Computed values

r²SCAN with hybrid band edges run on amorphous Al1O0.6N0.6 on 4H-SiC (remark: a learned potential made the glass; this method failed a lab check: barrier for electrons) finished: band offset CBM(insulator) − CBM(semiconductor) = 0.34 eV
r²SCAN+rVV10 with HSE06 band edges run on In(101) coating on Ti-terminated orthorhombic perovskite-structured CaTiO3(010) finished: Schottky barrier Φ_n = 0.31 eV
r²SCAN with HSE06 band edges run on Zr–InAlAs2(001) interface (remark: this method failed a lab check: a barrier's change between two contacts on one III–V crystal; this method failed a lab check: a barrier's change between two nitrides or other such compounds on Si or Ge) finished: Schottky barrier Φ_n = 0.41 eV, Schottky barrier Φ_p = 0.95 eV
r²SCAN with HSE06 band edges run on Zr5Si3 on Si(001), with segregated Sn (remark: this method failed its lab check) finished: Schottky barrier Φ_n = 0.28 eV, Schottky barrier Φ_p = 0.83 eV
r²SCAN+rVV10 with HSE06 band edges run on Zr(0001) coating on fluorite-structured SrF2(110) finished: Schottky barrier Φ_n = 2.26 eV
r²SCAN+rVV10 with HSE06 band edges run on Fd-3m TiW(110) [bcc (110)] on I41/amd LuVO4(100) (remark: this method failed a lab check: a barrier's change between two metals on one substrate) finished: Schottky barrier Φ_n = 0.51 eV, Schottky barrier Φ_p = 3.91 eV
r²SCAN+rVV10 with HSE06 band edges run on I41/amd WB(001) on P63/mmc WS2(0001) (remark: this method failed a lab check: a barrier's change between two metals on one substrate) finished: Schottky barrier Φ_n = 0.38 eV, Schottky barrier Φ_p = 1.12 eV
HSE run on Sn substituting for Si at the MoSi2(110)/Si(111) interface, 1.95×10¹⁴ cm⁻² (remark: a nearly equal site gives another shift; an idealized interface; the same calculation in r2SCAN failed its lab check) finished: electron SBH = 0.37 eV, p-type Schottky barrier height = 0.78 eV